Computed values

Hf on Al's site next to N on O's site in rhombohedral LaAlO3 (R-3c) (charge 0, C1 symmetry) was studied in PBEsol at r2SCAN's lattice (remark: the structure changed as it relaxed), where its N-Al bond distance at the defect site equals 1.865 Å.